DFT results

rev-vdW-DF2 gives Hf2ZrPt2Se10 [Cm] a mixing enthalpy with respect to C2/m Hf3Pt2Se10 and C2/m Zr3Pt2Se10 of -0.307 meV per atom.